DFT results

When the reaction NH3 → NH2* + H* (dissociative adsorption) on bare monoclinic HfO2(-111) (simulation cell of area 1.31 nm²) is calculated with r2SCAN+rVV10, the ΔE_ZPE for the forward barrier from the adsorbed state is -0.12 eV, the zero-point energy correction to the transition-state energy relative to the separated reactants is 0.00 eV, the ZPE contribution to the adsorption energy of the intact reactant is 0.12 eV and the ZPVE correction to the reaction energy from separated reactants to the product is 0.04 eV.
We ran r2SCAN+rVV10 on the etch step (*Ge)GeH(OH)2 → *GeH + Ge(OH)2(g) (Ge(OH)2 leaving) on H-Ge(111) surface with each top Ge atom singly terminated (in-plane cell area of 1.25 nm²) and found that its zero-point vibrational energy correction to the barrier is -0.07 eV and its ΔZPE of reaction to the separated products is -0.04 eV.
When the reaction O-H* + AlH3(NEtMe2) → O-AlH2(NEtMe2)* + H2 (first ligand exchange) on α-cristobalite SiO2(101) with 4.9 single silanols per nm² (1.63 nm² cell) is calculated with r2SCAN+rVV10, the ΔE_ZPE for the forward barrier from the adsorbed state is -0.02 eV, the zero-point energy correction to the transition-state energy relative to the separated reactants is 0.00 eV, the ZPE contribution to the adsorption energy of the intact reactant is 0.02 eV and the reaction zero-point energy change ΔZPE (infinitely separated reactants to infinitely separated products) is -0.17 eV.
We ran r2SCAN+rVV10 on the etch step (*N)SiF3 + HF(g) → *NH + SiF4(g) (HF breaking the last Si-N back bond; once the site has reacted with 2 HF) on amorphous Si3N4 with NH2 and NH surface densities of 4.3 and 4.3 nm⁻² (at the Si atom initially coordinated to three F at 1.58, 1.58 and 1.58 Å and one N at 1.67 Å, breaking the 1.67 Å bond, 1.16 nm² supercell) (remark: one patch of a glass that a learned potential made; one site of one small amorphous model; the surface is metastable, as it has a lower form) and found that its ZPE(TS) − ZPE(adsorbed reactant) is -0.05 eV, its ZPE correction to the transition-state energy relative to the separated reactants is 0.00 eV and its change in zero-point energy upon adsorption, before reaction is 0.05 eV.
When the reaction Si(SiH3)4(g) → Si(SiH3)3* + SiH3* (dissociative adsorption) at neighbouring atoms of two dimers in one row (bare Si and bare Si) on otherwise H-covered Si(001)-2×1 (2.36 nm² cell) is calculated with r2SCAN+rVV10, the zero-point correction to Ea from the adsorbed state is -0.03 eV, the zero-point energy correction to the transition-state energy relative to the separated reactants is -0.04 eV, the change in zero-point energy on adsorption, before reaction is 0.00 eV and the ZPE(product) − ZPE(separated reactants) is 0.03 eV.
When the reaction O-H* + O-Sn(OMe)3* → (O)2Sn(OMe)2* + MeOH (later ligand exchange; following O-H* + Sn(OMe)4 → O-Sn(OMe)3* + MeOH; the grafted Sn is bonded to one O and one OH of the surface) on hydroxylated rutile SnO2 (110) surface with terminal and bridging OH densities of 4.7 and 4.7 nm⁻² respectively (surface supercell of 1.29 nm²) is calculated with r2SCAN+rVV10 (remark: sensitive to the slab's thickness; the starting surface has a lower form), the ZPE contribution to the activation energy is -0.10 eV and the ΔZPE of reaction (to separated products) is -0.05 eV.
When the reaction SiH4(g) → SiH3* + H* (dissociative adsorption; SiH3 goes to the Sb atom and H to the Al atom) at two bonded surface atoms (bare Al and bare Sb) on clean AlSb(110) (1.61 nm² cell) is calculated with r2SCAN+rVV10, the zero-point correction to Ea from the adsorbed state is -0.03 eV, the zero-point energy correction to the transition-state energy relative to the separated reactants is 0.01 eV, the change in zero-point energy on adsorption, before reaction is 0.04 eV and the ZPE(product) − ZPE(separated reactants) is 0.01 eV.
When the reaction O-H* + (O)2AlMe* → (O)3Al* + CH4 (later ligand exchange; following O-H* + AlMe3 → O-AlMe2* + CH4 and then O-H* + O-AlMe2* → (O)2AlMe* + CH4; the grafted Al is bonded to two O and one OH of the surface) on hydroxylated α-Al2O3(0001), with 15.3 bridging OH per nm² (1.37 nm² cell) is calculated with r2SCAN+rVV10, the ZPE contribution to the activation energy is -0.11 eV and the ΔZPE of reaction (to separated products) is -0.04 eV.
When the reaction AsHC(CH3)3* → AsH* + H* + CH2C(CH3)2(g) (β-hydride elimination; the group's β H atom goes to a surface P atom that is bonded to its site) at two bonded surface atoms (In-AsHC(CH3)3 and P-H) on otherwise unpassivated InP(110) surface (surface supercell of 1.47 nm²) is calculated with r2SCAN+rVV10, the ZPE contribution to the activation energy is -0.24 eV and the ΔZPE of reaction (to separated products) is -0.16 eV.